Computed values

When CeBr2I (space group #63) (at the lattice parameters of AcBr2I) is calculated with r2SCAN meta-GGA, the maximum atom-resolved spin moment is 1.021 Bohr magnetons.
Experiment gives unstrained AlN (wurtzite, P63mc) a static permittivity of 8.5 (approximate). We ran GGA-PBEsol on w-AlN (+3.38% shear, axes [0001] and [11-20]) and found that its static dielectric constant κ is 8.6.
When TaW7 (space group #123) is calculated with GGA-PBEsol, the elastic stiffness c44 is 141.0 GPa, the Poisson's ratio ν_H in the Hill approximation is 0.293, the polycrystalline longitudinal sound velocity is 5.142 km/s, the S-wave velocity of the polycrystalline material is 2.781 km/s and the θ_D from the mean sound velocity is 367.7 K.
When Li2HfWO6 (space group R-3) is calculated with HSE06 hybrid DFT, the bulk modulus K is 148 GPa.